[r²SCAN+rVV10] Ba2InGaO5 [Imma]: density = 6.38 g/cm³, signed distance to the hull of all other phases (positive above) = -30 meV/atom, atomization energy per atom = 5.22 eV/atom
[r²SCAN] triclinic Zr21Nb7C28O [P1, #1], spin-unpolarized: density = 6.82 g/cm³, atomization energy per atom = 7.60 eV/atom, electronic density of states at the Fermi level N(E_F) = 0.222 per eV per atom
[r²SCAN] tetragonal TiTa2B2 [P4/mbm, #127]: density = 11.79 g/cm³, signed distance to the hull of all other phases (positive above) = 2 meV/atom, atomization energy per atom = 7.33 eV/atom, electronic density of states at the Fermi level N(E_F) = 0.58 per eV per atom
[r²SCAN+U] monoclinic V3O7 (trivanadium heptoxide) [C2/c, #15]: density = 3.59 g/cm³, signed distance to the hull of all other phases (positive above) = -1 meV/atom [lab value: density 3.61 g/cm³]
[r²SCANh] triclinic Bi8InIr7O32 [P1, #1]: density = 9.89 g/cm³, signed distance to the hull of all other phases (positive above) = 53 meV/atom
[r²SCANh] orthorhombic Cu16Cd7NiSn8S32 [Fmm2, #42]: density = 4.75 g/cm³, signed distance to the hull of all other phases (positive above) = 1 meV/atom
[r²SCAN] rhombohedral Rb2Ir3O8 [R-3m, #166]: density = 6.92 g/cm³, signed distance to the hull of all other phases (positive above) = 69 meV/atom, atomization energy per atom = 4.56 eV/atom, electronic density of states at the Fermi level N(E_F) = 0.29 per eV per atom
[r²SCAN] tetragonal Ca4AuCd3 [P4/mmm, #123]: density = 5.42 g/cm³, signed distance to the hull of all other phases (positive above) = 16 meV/atom, atomization energy per atom = 2.35 eV/atom, electronic density of states at the Fermi level N(E_F) = 0.62 per eV per atom
[r²SCAN+D4] rhombohedral Sb2AsSe2 [R-3m, #166]: density = 6.19 g/cm³, signed distance to the hull of all other phases (positive above) = 126 meV/atom, electronic density of states at the Fermi level N(E_F) = 0.61 per eV per atom
[r²SCAN+U] monoclinic CuMn6(P3O10)(P2O7)2 [P2_1/m, #11]: density = 3.58 g/cm³, signed distance to the hull of all other phases (positive above) = 19 meV/atom
[r²SCAN+U] monoclinic Sc11RhW12O48 [P2/m, #10]: density = 7.08 g/cm³, signed distance to the hull of all other phases (positive above) = 22 meV/atom
[r²SCAN] ReSi [P213]: density = 13.14 g/cm³, signed distance to the hull of all other phases (positive above) = 53 meV/atom, atomization energy per atom = 6.31 eV/atom, electronic density of states at the Fermi level N(E_F) = 0.62 per eV per atom [lab value: density 13.04 g/cm³ (X-ray)]
[r²SCAN] Cu3Ru4O12 [Im-3]: density = 6.61 g/cm³, signed distance to the hull of all other phases (positive above) = -6 meV/atom, atomization energy per atom = 4.75 eV/atom, electronic density of states at the Fermi level N(E_F) = 0.25 per eV per atom
[r²SCAN] Fe3Pd [Fm-3m]: density = 8.83 g/cm³, atomization energy per atom = 4.51 eV/atom, electronic density of states at the Fermi level N(E_F) = 0.62 per eV per atom
[r²SCAN+U] AgTaWO6 [R3]: density = 8.14 g/cm³, signed distance to the hull of all other phases (positive above) = 25 meV/atom
[r²SCAN] cubic ZrSi (zirconium monosilicide) [Fm-3m, #225]: density = 5.03 g/cm³, atomization energy per atom = 5.92 eV/atom, electronic density of states at the Fermi level N(E_F) = 0.197 per eV per atom [lab value: ZrSi (B27 orthorhombic, Pnma): density 5.56 g/cm³]
[r²SCANh] orthorhombic Sn7VO16 [Immm, #71]: density = 6.75 g/cm³, signed distance to the hull of all other phases (positive above) = 14 meV/atom
[PBEsol] tetragonal Sc5Cu2Sb [I4/mcm, #140]: density = 4.96 g/cm³, signed distance to the hull of all other phases (positive above) = 12 meV/atom, electronic density of states at the Fermi level N(E_F) = 1.11 per eV per atom
[r²SCAN] monoclinic Zr8Ge7RuO32 [C2, #5]: density = 6.07 g/cm³, signed distance to the hull of all other phases (positive above) = 34 meV/atom, atomization energy per atom = 6.26 eV/atom
[r²SCAN] hexagonal Cu3Ta7O19 [P6_3/m, #176]: density = 8.61 g/cm³, signed distance to the hull of all other phases (positive above) = 20 meV/atom, atomization energy per atom = 6.86 eV/atom
[r²SCAN] monoclinic Ca2Mn2As2O [C2/m, #12]: density = 4.48 g/cm³, signed distance to the hull of all other phases (positive above) = 137 meV/atom, atomization energy per atom = 4.18 eV/atom
[r²SCAN+rVV10] orthorhombic SbSi4Te5 [Immm, #71]: density = 5.72 g/cm³, signed distance to the hull of all other phases (positive above) = 339 meV/atom, atomization energy per atom = 3.22 eV/atom, electronic density of states at the Fermi level N(E_F) = 0.32 per eV per atom
[r²SCAN] orthorhombic LiSr2Si3 [Fddd, #70]: density = 3.07 g/cm³, signed distance to the hull of all other phases (positive above) = -17 meV/atom, atomization energy per atom = 3.71 eV/atom, electronic density of states at the Fermi level N(E_F) = 0.08 per eV per atom
[PBEsol] monoclinic ZrTi4N6 [C2/m, #12]: density = 5.32 g/cm³, signed distance to the hull of all other phases (positive above) = 83 meV/atom, electronic density of states at the Fermi level N(E_F) = 0.30 per eV per atom
[r²SCAN+rVV10] orthorhombic SnO (tin monoxide) [Pmn2_1, #31]: density = 5.88 g/cm³, signed distance to the hull of all other phases (positive above) = 130 meV/atom, atomization energy per atom = 4.49 eV/atom [lab value: SnO (P4/nmm): cohesive energy 833 kJ/mol (heats of formation); SnO (tetragonal, PbO (red) type, P4/nmm): density 6.4 g/cm³ (X-ray)]
[r²SCAN+D4] ZnGe15Si16S48 [P1]: density = 2.79 g/cm³, signed distance to the hull of all other phases (positive above) = 33 meV/atom
[r²SCAN] tetragonal Cu4Ag [P4/nmm, #129]: density = 9.51 g/cm³, signed distance to the hull of all other phases (positive above) = 52 meV/atom, atomization energy per atom = 3.64 eV/atom, electronic density of states at the Fermi level N(E_F) = 0.28 per eV per atom
[r²SCAN] hexagonal Ba4Al5 [P6_3/mmc, #194]: density = 3.94 g/cm³, signed distance to the hull of all other phases (positive above) = -14 meV/atom, atomization energy per atom = 3.20 eV/atom, electronic density of states at the Fermi level N(E_F) = 0.40 per eV per atom [lab value: density 3.88 g/cm³ (single crystal, measured density)]
[HSE06] rhombohedral Sn5Te6 [R-3m, #166]: density = 6.34 g/cm³, signed distance to the hull of all other phases (positive above) = 12 meV/atom
[r²SCAN] ScAl7N8 [Cm]: density = 3.30 g/cm³, signed distance to the hull of all other phases (positive above) = 84 meV/atom, atomization energy per atom = 5.83 eV/atom
[r²SCAN] TlTiSbO6 [P312]: density = 7.07 g/cm³, signed distance to the hull of all other phases (positive above) = 31 meV/atom, atomization energy per atom = 4.84 eV/atom
[revTPSS] Tm2Co3Os [P63/mmc]: density = 13.17 g/cm³, electronic density of states at the Fermi level N(E_F) = 0.96 per eV per atom